Simulation summary

1. Sb2SeTe2 [R3m], +1.6% biaxial strain in the (0001) plane: PBE+D3(BJ) out-of-plane strain normal to (0001) -1.746 %
2. SnGeBi₄Te₈, nanosheet, uniaxially strained in-plane by +3%, normal to a shortest lattice vector, remaining dimensions unchanged: PBE average nearest-neighbor distance 3.083 Å, geometric thickness (center to center of the outermost atoms) 11.04 Å, shortest center-to-vertex distance in the Bi coordination polyhedron 3.073 Å, longest Bi–neighbour distance in the first coordination sphere 3.379 Å